According to r2SCAN with half a core hole, an O atom (neighbours Ga at 1.79 Å (which has 4 O), Ga at 1.88 Å (5 O), Zn at 2.01 Å (5 O)) in amorphous InGaZnO4 (cooled at 270 K/ps) (defect-free, quenched sample 4, rearranged to a lower form, 1 eV broadening, energy scale calibrated to ZnO's measured peak) (remark: not checked against measurements; a learned potential made the glass) has a cross section at the 1st of 2 maxima in the O K-edge NEXAFS spectrum of 1.39 Mb and a σ_peak (O K-edge, 2nd of 2 peaks) of 0.80 Mb.